DFT results

* SnPbSeTe (space group Pmn21), at 6 GPa: GW (G0W0 from PBE) (remark: doubtful: the gap is so narrow that the bands may be crossed or inverted) calculated minimum vertical band gap 0.558 eV